Computed values

crystal  space group  system  theory  remark  result
PtSSe  #164  nanosheet, 3 layers thick  r²SCAN+D3(BJ)  -  calculated band gap 0.62 eV
Zr₂N₂Se  #194  -  DFT-PBEsol  -  volume 14.9 Å³ per atom
Fe4Pd4Ni  I4/mmm  (001) surface, 7.2 Å film  DFT (r2SCAN)  -  surface energy 1.96 J/m²
ordered CaY₂Hf₀.₅Ti₀.₅P₄  #12  -  PET-OMAD-S (machine-learned potential)  -  transverse speed of sound in a polycrystal 3.567 km/s; elastic Debye temperature 428.6 K
KCuFCl₂  #140  (100) surface, 3.5 Å slab  DFT (r2SCAN)  -  calculated band gap 0.00 eV
CaCoNiGe₂  #119  -  hybrid DFT (HSE06)  -  density of states within about 0.4 eV of the Fermi level 0.376 states/eV per atom; spin polarisation near the Fermi level -0.53 %; largest spin moment on one atom 1.722 μB
NbW3S7Se  Cm  Sb substituting for S (site 4 of 7), 1 in 14  rVV10  -  substitution energy 2.54 eV
RbLiPbCl₆  #149  neutral Krᵢ, supercell size: 27 atoms  DD-RSH-CAM  doubtful  calculated widest gap near the Fermi level 4.580 eV
Mn₅Ni  #189  (101̄0) surface, 11.1 Å slab  DFT-PBEsol  doubtful  density of states within about 0.2 eV of the Fermi level 1.130 states/eV per atom; spin polarisation near the Fermi level 8.88 %; largest spin moment on one atom 3.455 μB
TaCu₂  #191  Nb_{Ta}, on 1 of 12 sublattice sites  r²SCAN+SOC  -  density of states within about 0.4 eV of the Fermi level 0.322 states/eV per atom
stibnite diantimony trisulfide  -  Pd_{Sb} (3-fold site), on 1 of 16 sublattice sites  r²SCAN+rVV10  doubtful: the moment doesn't fit the electron count, so bands are partly filled on this k-mesh  net spin moment of the cell 0.811 μB; largest spin moment on one atom 0.088 μB
Ta6FeGa2  P-62m  -  SevenNet-l3i5 (machine-learned potential)  -  energy of formation -0.20 eV per atom